Formula & Symmetry & Case & Method & Remark & ω_max(Γ) [cm^-1] \\
\hline
C14H8ClNO2 & P212121 & at 1.5 GPa & rVV10 & without LO-TO splitting & 3155 \\
ScSeS & P-1 & - & GGA-PBEsol & without LO-TO splitting & 322 \\
Rb4CdZnSn2 & C2/m & - & GGA-PBEsol & without LO-TO splitting & 218 \\
Ta2AgCo3Ni2 & Cmmm & - & MACE-MPA-0 (machine-learned potential) & without LO-TO splitting & 269 \\